Computed values

| crystal | symmetry | functional | bare intraband plasma frequency ħω_p [eV] | minimum unscreened ħω_p over polarizations [eV] | lowest bulk plasmon energy [eV] | quasi-static Q_LSPR (−ε_1/ε_2) at 633 nm | solar absorptivity of the opaque material [%] | T_vis of a 10 nm film [%] |
|---|---|---|---|---|---|---|---|---|
| Rh5AgIn4 | P4/mmm | r²SCAN | 4.13 | 3.68 | 12.00 | 0.13 | 43 | 28 |